DFT results

DFT-PBEsol gives interstitial C at the Σ3 (111)[1-10] symmetric tilt grain boundary in bcc Mo (one C atom per 0.17 nm² of boundary, pulled along its normal at 0 K with the lateral lattice held, 30-site bicrystal 4.5 Å across at its narrowest with boundaries 14 Å apart) (remark: not checked against measurements; the boundary with C gave way in part first, so it may depend much on the loading steps; too small to tell from the scatter between runs) a relative difference in ideal tensile strength (segregated minus clean boundary) of 4.0 %.